{"formula": "BaSrCaFeO5", "sg": "Imm2", "xc": "PBEsol+SOC", "DOS near EF (about ±0.4 eV) [states/eV per atom]": 0.347, "maximum absolute local orbital moment [μB]": 0.087}
{"formula": "monoclinic Ga₃InP₂Sb₂", "sg": "Pm, #6", "case": "under uniaxial strain of -4.5% in the [100] direction", "xc": "r2SCAN meta-GGA", "lowest optical-branch frequency at the BZ center (negative for an imaginary mode) [1/cm]": 13.93}
{"formula": "Ta3Cr", "sg": "P4/mmm", "xc": "DFT-LDA", "volume [A^3/atom]": 16}
{"formula": "monoclinic Ca₃SrCl₄Br₄", "sg": "Cm, #8", "xc": "DFT (PBEsol)", "average electron effective mass [m0]": 0.44}
{"formula": "Nb2CuCS2", "sg": "P3m1", "case": "at 5 GPa", "xc": "r2SCAN meta-GGA", "remark": "without LO-TO splitting", "highest-frequency Γ mode without LO–TO splitting [1/cm]": 639}
{"formula": "cubic Cu₅Nb", "sg": "F4̄3m, #216", "xc": "MACE-MPA-0 (machine-learned potential)", "speed of sound (longitudinal, polycrystalline) [km s⁻¹]": 5.074, "speed of sound (shear waves, polycrystal) [km s⁻¹]": 2.583, "elastic Debye temperature θD [K]": 365.2}
{"formula": "tetragonal Zn₂CdMgTe₄", "sg": "I4̄2m, #121", "xc": "r2SCAN meta-GGA", "lowest optical-branch frequency at the BZ center (negative for an imaginary mode) [1/cm]": 48.83, "isotropic average of the lattice thermal conductivity tensor at 300 K [W/(m K)]": 6.649, "lattice thermal conductivity perpendicular to the c axis at 300 K [W/(m K)]": 6.848, "lattice contribution to the c-axis thermal conductivity at 300 K [W/(m K)]": 6.250, "isotropic average of the lattice thermal conductivity tensor at 300 K in the absence of isotopic disorder [W/(m K)]": 6.827}
{"formula": "hexagonal ZrS₂", "sg": "P6₃mc, #186", "case": "uniaxially strained by +3% along [112̄0], zero transverse strain", "xc": "rVV10", "lowest optical-branch frequency at the BZ center (negative for an imaginary mode) [1/cm]": 20.78}
{"formula": "hexagonal CsBrF₂", "sg": "P6₃/mmc, #194", "xc": "DFT-LDA", "remark": "without LO-TO splitting", "highest-frequency Γ mode without LO–TO splitting [1/cm]": 519}
{"formula": "tetragonal ZnSr₄O₅", "sg": "I4, #79", "case": "constrained to the Ca₄ZnO₅ lattice", "xc": "HSE06+BSE", "refractive index at λ = 589 nm from the Bethe–Salpeter equation": 1.994}
{"formula": "Sc2Ru2Al", "sg": "Immm", "case": "+1.6% biaxial strain in the (001) plane", "xc": "r2SCAN meta-GGA", "distance from Al to its farthest first-shell neighbor [angstrom]": 2.581, "(001) out-of-plane strain [%]": -1.486}
{"formula": "monoclinic Cd₃MgTi₈", "sg": "C2/m, #12", "xc": "r2SCAN meta-GGA", "remark": "doubtful: the average over energy may be far from the value at the Fermi level itself, and can even change the other way", "DOS near EF (about ±0.4 eV) [states/eV per atom]": 0.656}